transition-state theory on HSE06-D3(BJ)//r²SCAN+rVV10 gives the reaction H* + H* → H2(g) (recombinative desorption) at two neighbouring rebonded atoms at a step's foot (Si-H and Ge-H) on hydrogen-terminated Si(001)-2×1 surface with SB steps in the rebonded configuration (4.73 nm² cell) (remark: r2SCAN+rVV10 missed its lab check on barriers) a base-10 logarithm of the barrier-crossing rate constant in s⁻¹ at 400 °C of -0.5, a base-10 logarithm of the barrier-crossing rate constant in s⁻¹ at 600 °C of 3.0, a base-10 logarithm of the barrier-crossing rate constant in s⁻¹ at 800 °C of 5.1 and a base-10 logarithm of the barrier-crossing rate constant in s⁻¹ at 1000 °C of 6.6.
transition-state theory on r²SCAN+rVV10 predicts that the reaction AsH2C(CH3)3(g) → AsHC(CH3)3* + H* (dissociative adsorption) at two neighbouring rebonded atoms at a step's foot (bare Si and bare Si) on clean Si(001)-(2×1) with rebonded SB steps (4.73 nm² cell) (remark: this method missed its lab check on barriers; other bonds change too; the steps were kept buckled, though a level form with spins is lower in some methods) has a base-10 logarithm of the rate constant (s⁻¹) at 400 °C, with the adsorbed state as the initial state of 11.5, a base-10 logarithm of the rate constant (s⁻¹) at 600 °C, with the adsorbed state as the initial state of 11.8, a base-10 logarithm of the rate constant (s⁻¹) at 800 °C, with the adsorbed state as the initial state of 12.0 and a base-10 logarithm of the rate constant (s⁻¹) at 1000 °C, with the adsorbed state as the initial state of 12.2.
transition-state theory on HSE06-D3(BJ)//r²SCAN+rVV10 predicts that the reaction O-H* + Si(nPr)Cl3 → O-SiCl3* + C3H8 (first ligand exchange) on silanol-terminated SiO2(101) in the α-cristobalite structure, α_OH = 4.9 OH/nm² (single silanols only) (1.63 nm² cell) (remark: r2SCAN+rVV10 missed its lab check on barriers) has a base-10 logarithm of the rate constant (s⁻¹) at 300 °C, with the adsorbed state as the initial state of -5.0 and a base-10 logarithm of the rate constant (s⁻¹) at 400 °C, with the adsorbed state as the initial state of -2.6.
transition-state theory on HSE06-D3(BJ)//r²SCAN+rVV10 with a CCSD(T) cluster correction gives the reaction SiH2Cl* + H* → SiH2* + HCl(g) (elimination from an adsorbed fragment; the group's Cl leaves with the other site's H, and its Si atom bonds to that site) at two neighbouring top atoms (C-SiH2Cl and C-H) on otherwise H-covered 4H-SiC(000-1) (0.98 nm² cell) (remark: not checked against measurements) a common logarithm of the barrier-crossing rate coefficient in s⁻¹ at 1100 °C of 1.9, a common logarithm of the barrier-crossing rate coefficient in s⁻¹ at 1350 °C of 3.6 and a common logarithm of the barrier-crossing rate coefficient in s⁻¹ at 1600 °C of 4.9.
transition-state theory on HSE06-D3(BJ)//r²SCAN+rVV10 gives the reaction O-H* + TiCl4 → O-TiCl3* + HCl (first ligand exchange) on hydroxylated (0001) surface of α-Al2O3 with a bridging OH density of 15.3 nm⁻² (1.37 nm² cell) (remark: r2SCAN+rVV10 missed its lab check on barriers; the products lie above the transition state) a log10(k/s⁻¹) from an intermediate at 100 °C of 5.5, a log10(k/s⁻¹) from an intermediate at 200 °C of 7.1, a log10(k/s⁻¹) from an intermediate at 300 °C of 8.2 and a log10(k/s⁻¹) from an intermediate at 400 °C of 9.0.
transition-state theory on RPBE//r²SCAN+rVV10 gives the etch step (*N)2(*NH)Ge(NH2) + HF(g) + H2O(g) → (*N)2(*NH)GeF + H2O(g) + NH3(g) (HF replacing NH2, with H2O as the proton's relay; Ge in place of the reacting Si atom) on β-Si3N4(0001) with a mixed termination of 6.0 NH2 nm⁻² and 6.0 NH nm⁻² (1.50 nm² cell) (remark: r2SCAN+rVV10 missed its lab check on barriers) a log10 of the forward rate constant (s⁻¹) at 25 °C, starting from the adsorbed reactant of -5.6, a log10 of the forward rate constant (s⁻¹) at 250 °C, starting from the adsorbed reactant of 2.0 and a log10 of the forward rate constant (s⁻¹) at 600 °C, starting from the adsorbed reactant of 6.1.
transition-state theory on HSE06-D3(BJ)//r²SCAN+rVV10 predicts that the etch step *Hf + *OH + HF(g) → *Hf-F + H2O(g) (HF turning OH into H2O) on monoclinic HfO2(-111) hydroxylated with 2.3 terminal OH, 2.3 bridging OH and 2.3 H2O per nm² (1.31 nm² cell) (remark: not checked against measurements; the products lie above the transition state) has a base-10 logarithm of the forward rate constant in s⁻¹ at 25 °C, with the adsorbed state as the initial state of 10.0, a base-10 logarithm of the forward rate constant in s⁻¹ at 250 °C, with the adsorbed state as the initial state of 11.0 and a base-10 logarithm of the forward rate constant in s⁻¹ at 600 °C, with the adsorbed state as the initial state of 11.6.
transition-state theory on rev-vdW-DF2//r²SCAN+rVV10 gives the reaction HfCl3* → HfCl2* + Cl* (further dissociation; following HfCl4 → HfCl3* + Cl*; the grafted Hf is bonded to three O of the surface) on clean ZnO(10-10) surface (wurtzite, B4) (1.34 nm² cell) (remark: not checked against measurements) a base-10 logarithm of the barrier-crossing rate constant in s⁻¹ at 100 °C of 10.6, a base-10 logarithm of the barrier-crossing rate constant in s⁻¹ at 200 °C of 11.0, a base-10 logarithm of the barrier-crossing rate constant in s⁻¹ at 300 °C of 11.3 and a base-10 logarithm of the barrier-crossing rate constant in s⁻¹ at 400 °C of 11.5.
transition-state theory on r²SCAN+rVV10 predicts that the reaction SiH4(g) → SiH3* + H* (dissociative adsorption) at the two atoms of one dimer (bare Si and bare Si) on clean Si(001)-(2×1) with one subsurface As atom just below the reaction site (2.36 nm² cell) (remark: this method missed its lab check on barriers) has a base-10 logarithm of the rate constant (s⁻¹) at 800 °C, with the adsorbed state as the initial state of 10.8 and a base-10 logarithm of the rate constant (s⁻¹) at 1000 °C, with the adsorbed state as the initial state of 11.0.
transition-state theory on RPBE//r²SCAN+rVV10 gives the reaction O-SiH2I* + H2O → O-SiH2(OH)* + HI (co-reactant's ligand exchange; following O-H* + SiH2I2 → O-SiH2I* + HI; the grafted Si is bonded to one O of the surface) on amorphous InGaZnO4 with 6.9 OH per nm² (1.16 nm² cell) (remark: r2SCAN+rVV10 missed its lab check on barriers; a higher saddle may lie on the way; a lower path may exist; one patch of a glass that a learned potential made; the products lie above the transition state) a log10(k/s⁻¹) from an intermediate at 400 °C of 9.3.